First-principles data

Within GGA-PBEsol, a neutral Na vacancy in monoclinic NaAuS$_{2}$O$_{8}$ [P2$_{1}$/c, no. 14] (48-atom cell, from the pure elements) is found to have an E$_{form}$ of 5.6 eV.

Within PET-OMAD-S (machine-learned potential), a neutral Au-on-Ta antisite in TaAu4 [C2/m] (30-atom cell, Au-rich) is found to have an E$_{form}$ of -0.3 eV.

Within PET-OMat-S (machine-learned potential), a neutral Ir vacancy (next to 12 Ir) in Ir3Ni [P4/mmm] (32-atom cell, Ir-rich) is found to have an E$_{form}$ of 1.7 eV.

Within GGA-PBEsol, a neutral S vacancy (site 8 of 8) in trigonal Cd$_{7}$HgS$_{8}$ [P3m1, no. 156] (48-atom cell, from the pure elements) is found to have an E$_{form}$ of 2.1 eV.

Within GGA-PBEsol, a neutral native Ga interstitial in triclinic Y$_{8}$GaAl$_{2}$ [P$\bar{1}$, no. 2] (33-atom cell, from the pure elements) is found to have an E$_{form}$ of -0.6 eV.

Within r2SCAN+SOC, a neutral Ge vacancy (5-fold site) in tetragonal La$_{2}$AgCu$_{4}$Ge$_{3}$ [P$\bar{4}$m2, no. 115] (30-atom cell, from the pure elements) (remark: doubtful: it includes the strain energy of another functional's geometry) is found to have an E$_{form}$ of 1.7 eV.

A neutral Ga vacancy (next to 1 As and 3 P) in triclinic In$_{6}$Ga$_{2}$P$_{3}$As$_{5}$ [P1, no. 1] (32-atom cell, from the pure elements) was studied in DFT-LDA (remark: doubtful: it includes the strain energy of another functional's geometry), where its E$_{form}$ equals 3.9 eV.

A neutral Mo-on-Nb antisite in tetragonal Ti$_{2}$NbMo$_{5}$ [I4/mmm, no. 139] (32-atom cell, from the pure elements) was studied in SOGGA11 (remark: doubtful: it includes the strain energy of another functional's geometry), where its E$_{form}$ equals 0.0 eV.

Within AM05, a neutral native Au interstitial in rhombohedral Mg$_{4}$AuSn [R$\bar{3}$m, no. 166] (24-atom cell, from the pure elements) (remark: doubtful: it includes the strain energy of another functional's geometry) is found to have an E$_{form}$ of -1.2 eV.

Within rev-vdW-DF2, a neutral Sn vacancy (site 1 of 2) in orthorhombic MgSn$_{3}$Zn$_{2}$O$_{6}$ [Pmm2, no. 25] (24-atom cell, from the pure elements) is found to have an E$_{form}$ of 2.6 eV.

Within GGA-PBEsol, a neutral Co vacancy (site 1 of 2) in orthorhombic Fe$_{11}$Co$_{2}$Pt$_{2}$Ni [Pmm2, no. 25] (32-atom cell, from the pure elements) is found to have an E$_{form}$ of 1.6 eV.

A neutral S vacancy (site 1 of 4) in TaNb2WS8 [Imm2] (24-atom cell, from the pure elements) was studied in rVV10, where its E$_{form}$ equals 3.4 eV.

Within r²SCAN, the neutral O interstitial in monoclinic Ag$_{2}$GaAl$_{6}$ [C2/m, no. 12] (27-atom cell, from the pure elements) is found to have an E$_{form}$ of -3.7 eV.

A neutral In vacancy in rhombohedral InSnI$_{3}$ [R$\bar{3}$, no. 148] (30-atom cell, from the pure elements) was studied in GGA-PBEsol, where its E$_{form}$ equals 0.5 eV.

A neutral Ti vacancy (site 3 of 4) in triclinic Ti$_{3}$Se$_{5}$ [P$\bar{1}$, no. 2] (32-atom cell, Ti-rich) was studied in r²SCAN, where its E$_{form}$ equals 3.5 eV.

Within PET-OMat-S (machine-learned potential), a neutral Sc vacancy (site 1 of 2) in Sc3Hf2ZrN6 [C2/m] (36-atom cell, from the pure elements) is found to have an E$_{form}$ of 3.7 eV.

Within GGA-PBEsol, a neutral Sb vacancy in monoclinic Au$_{3}$In$_{2}$Sb [C2/m, no. 12] (36-atom cell, from the pure elements) (remark: doubtful) is found to have an E$_{form}$ of 1.1 eV.

Within r²SCAN, a neutral Al-on-In antisite in cubic CuInAl$_{4}$O$_{8}$ [F$\bar{4}$3m, no. 216] (56-atom cell, from the pure elements) is found to have an E$_{form}$ of -3.6 eV.

Within PET-OMAD-S (machine-learned potential), a neutral Al-on-Au antisite in tetragonal Zr$_{3}$Au$_{2}$Al [I4$_{1}$/amd, no. 141] (48-atom cell, from the pure elements) is found to have an E$_{form}$ of 0.0 eV.

A neutral Se vacancy (site 1 of 4) in monoclinic KLaGeSe$_{4}$ [P2$_{1}$, no. 4] (28-atom cell, from the pure elements) was studied in HSE (remark: doubtful: it includes the strain energy of another functional's geometry), where its E$_{form}$ equals 1.7 eV.

A neutral S vacancy (site 1 of 4) in rhombohedral Cd$_{5}$ZnS$_{6}$ [R3, no. 146] (24-atom cell, from the pure elements) was studied in r²SCAN, where its E$_{form}$ equals 2.8 eV.

Within GGA-PBEsol, a neutral Ni vacancy (site 2 of 3) in rhombohedral Ni$_{5}$Cu$_{3}$ [R$\bar{3}$m, no. 166] (32-atom cell, Ni-rich) is found to have an E$_{form}$ of 1.4 eV.

Within SevenNet-0 (machine-learned potential), a neutral Li vacancy in RbLi2F3 [I4/mmm] (30-atom cell, from the pure elements) is found to have an E$_{form}$ of 4.8 eV.

Within r²SCAN, a neutral Ba vacancy (site 1 of 2) in trigonal Ba$_{3}$Nb$_{2}$TiO$_{9}$ [P$\bar{3}$m1, no. 164] (30-atom cell, from the pure elements) is found to have an E$_{form}$ of 3.7 eV.

A neutral Zn vacancy (site 2 of 3) in monoclinic MgAu$_{6}$Zn$_{5}$ [C2/m, no. 12] (24-atom cell, from the pure elements) was studied in r²SCAN, where its E$_{form}$ equals 0.5 eV.

Within BEEF-vdW, a neutral Ga vacancy (11-fold site) in ScIr2Ga4 [R-3m] (49-atom cell, from the pure elements) (remark: doubtful: it includes the strain energy of another functional's geometry) is found to have an E$_{form}$ of 1.2 eV.

Within r2SCAN+SOC, a neutral In vacancy (next to 1 Bi and 5 Te) in tetragonal In$_{4}$BiTe$_{3}$ [I4/mmm, no. 139] (32-atom cell, from the pure elements) (remark: doubtful: it includes the strain energy of another functional's geometry) is found to have an E$_{form}$ of 0.5 eV.

A neutral Pd-on-Mg antisite in tetragonal MgPd$_{4}$In$_{3}$ [I4/mmm, no. 139] (32-atom cell, from the pure elements) was studied in GGA-PBEsol, where its E$_{form}$ equals 1.0 eV.

A neutral Sb vacancy in Ti5TaSb2 [P-4m2] (32-atom cell, from the pure elements) was studied in r²SCAN, where its E$_{form}$ equals 4.5 eV.

Within PET-OMat-S (machine-learned potential), a neutral native Ru interstitial in tetragonal Ba$_{2}$RuN$_{2}$ [I4/mmm, no. 139] (25-atom cell, from the pure elements) is found to have an E$_{form}$ of 2.3 eV.

Within HSE06+D3(BJ), a neutral Te vacancy (site 4 of 6) in monoclinic Sc$_{2}$BiSbTe$_{6}$ [Cm, no. 8] (30-atom cell, from the pure elements) (remark: doubtful: it includes the strain energy of another functional's geometry) is found to have an E$_{form}$ of 3.1 eV.

A neutral Ni-on-Si antisite in tetragonal Y$_{2}$NiAl$_{4}$Si$_{2}$ [I4/mmm, no. 139] (36-atom cell, from the pure elements) was studied in r2SCAN+rVV10 (remark: doubtful: it includes the strain energy of another functional's geometry), where its E$_{form}$ equals 0.2 eV.